HSE06-D3(BJ) on r2SCAN+rVV10 geometries gives one H2 molecule on free-standing monolayer h-BN with a 16-atom hole (four rings, fused as in pyrene) whose 10 rim atoms each carry one H (the relaxed defect's two sides differ, and one is called the upper) (remark: r2SCAN+rVV10 missed its lab check on the few such cases measured) an energy of the upper-side physisorbed state relative to the separated gas and sheet, negative if bound of -0.073 eV. a mean-field microkinetic model on optB88-vdW//rev-vdW-DF2 (worse than guessing on published processes) gives thermal ALD of copper on a Cu(111) surface from Cu(hfac)2 (hfac = hexafluoroacetylacetonate) followed by SiH4 (doses: 10 Pa for 2 s then 100 Pa for 10 s, with 5 s purges, hfac: hexafluoroacetylacetonate) (remark: this model missed its lab check; the precursor already loosens a ligand as it lands; the model has no sink for the precursor's carbon, so any that stays limits growth; no growth of Cu, with solid C favoured; that may be false, as this functional puts deposition too far uphill) a net Cu GPC at 200 °C of 0.00 atoms/nm², a net Cu GPC at 300 °C of 0.00 atoms/nm² and a net Cu GPC at 400 °C of 0.00 atoms/nm². r2SCAN + T-matrix and Boltzmann transport gives Co_{In} in ZB InAs (1 × 10^20 defects per cm^3, each with charge -1 and 3 unpaired electrons, no phonon scattering by free carriers) (remark: this method missed its lab check on dopants that give free carriers; leaves out scattering by the defect's spin or reorientation; the host's gap nearly or wholly closes in this functional) a phonon thermal conductivity at room temperature with the defect's mass mismatch but unchanged force constants of 21.2 W/m-K. r2SCAN-D4/SMD//B3LYP-D4 gives the aqueous cleavage of the Ge-O bond of GeH2(GeH3)-OH (a cluster model of germanium) by acid hydrolysis with H3O⁺ (plus 3 explicit H2O, etchant conc. 1 M, proceeding associatively) (remark: this method missed its lab check; no saddle was found, so a constrained structure stands in for it) a Gibbs energy of activation Δ‡G for TS1 measured from the isolated reactants (formation of the Ge-O bond, 25 °C) of 30.8 kJ/mol and a G_rel(TS2) at 25 °C (Ge–O bond rupture, isolated reactants = 0) of 28.1 kJ/mol. DFT (PBEsol) gives the band of the bend of OH bonded to two Hf (the lower in wavenumber of 2 such; one mode per cell) at the reacting site before the step O-H* + InMe3 → O-InMe2* + CH4 on hydroxylated m-HfO2(-111) with 2.3 terminal and 2.3 bridging OH groups per nm² (cell area 1.3 nm²) (remark: not checked against measurements) an IR intensity per cell with the field normal to the surface of 25 km/mol. rev-vdW-DF2 predicts that the activated complex for silicon diffusion into the (111) face of iridium (Si coverage 1.7 nm⁻², path between the lowest-energy surface site and the lowest-energy site at 2.15–4.3 Å depth) (remark: the saddle leads to a state with a displaced host atom) has a greatest distance moved by a host atom of 0.69 Å and a strain energy in the host matrix of 4.11 eV. LAK on r2SCAN geometries gives an O atom (of a hydroxyl; neighbours Ga at 1.92 Å (which has 4 O), Zn at 2.12 Å (4 O), Zn at 2.34 Å (5 O); H at 0.974 Å; 0.97 Å from the defect) at interstitial H (charge -1; as a hydroxyl; nearest metals Zn at 2.5 Å, Ga at 2.5 Å, Zn at 2.6 Å, Zn at 2.7 Å and Zn at 3.0 Å) in Ga-Zn-O in the amorphous phase (Ga:Zn at. ratio 1:2) (remark: such values missed their lab check; a learned potential made the glass; metals trap two of the electrons, and in HSE06 such forms are almost never as stable as charge +1; includes a lasting rearrangement of the glass) a ¹⁷O NMR quadrupolar coupling parameter C_Q of -6.42 MHz and a quadrupolar asymmetry of 0.47. DFT (PBEsol) predicts that the band of the O-H stretch of weakly hydrogen-bonded OH bonded to two Al (2 modes per cell) at the reacting site after the step O-H* + HfCl4 → O-HfCl3* + HCl on hydroxylated (0001) surface of α-Al2O3 at a bridging OH coverage of 15.3 nm⁻² (cell area 1.4 nm²) (remark: not checked against measurements; the product may have lower forms) has an IR intensity per cell with the field normal to the surface of 230 km/mol. ωB97X-D3(BJ) gives the reactant complex of the gas-phase ligand exchange InH2Cl + AlH3 → InH3 + AlH2Cl (singlet) a ΔS with respect to the free reactants at 298 K and 1 bar of -140.4 J/(mol K), a bond length d_In–Al of the additional bond between the two reacting species of 2.72 Å, an In-Al Mayer bond order (extra bond between the reactants) of 0.34, a bond length d_H–Al of the additional bond between the two reacting species of 1.75 Å, a H-Al Mayer bond order (extra bond between the reactants) of 0.53 and a Σq_Hirshfeld (atoms of reactant 1) of 0.04 e. DFT (PBEsol) gives the band of the O-H stretch of weakly hydrogen-bonded OH bonded to Si (the higher in wavenumber of 2 such; 2 modes per cell) at the reacting site before the step O-H* + SiMe3(NEt2) → O-SiMe2(NEt2)* + CH4 on alpha-cristobalite SiO2 (101) surface carrying 4.9 × 10¹⁴ single silanols/cm² (cell area 1.6 nm²) (remark: not checked against measurements) an IR intensity per cell with the field normal to the surface of 2.9 km/mol. transition-state theory on HSE06-D3(BJ)//r2SCAN+rVV10 predicts that the reaction H* + H* → H2(g) (recombinative desorption) at two bonded surface atoms (Ga-H and N-H) on otherwise adsorbate-free GaN(10-10) slab with an applied in-plane strain of −1.5% (1.28 nm² surface cell) (remark: r2SCAN+rVV10 missed its lab check on barriers) has a base-10 logarithm of the barrier-crossing rate constant in s⁻¹ at 700 °C of 0.7, a base-10 logarithm of the barrier-crossing rate constant in s⁻¹ at 900 °C of 2.9 and a base-10 logarithm of the barrier-crossing rate constant in s⁻¹ at 1100 °C of 4.4. r2SCAN meta-GGA gives near-interfacial N_i defect in a SiO2/Si3N4 stack (amorphous SiO2 layer, 1.2 Å away from interface 1, bonded to 1 nitrogen when the charge is +3 and to 3 silicon when it is -3) (remark: one site in one model; a metastable level in HSE06; includes a wider rearrangement of the stack; the defect moves or rebonds away from this site; its depth differs with its charge; the same calculation in HSE06 missed its lab check) a thermodynamic transition level ε(-1/-2) relative to the valence band maximum of amorphous Si3N4 of 2.71 eV.